Computed values

r²SCAN predicts that HfTiN2 (space group P4/mmm) has a net magnetic moment of 0.0 μB/atom.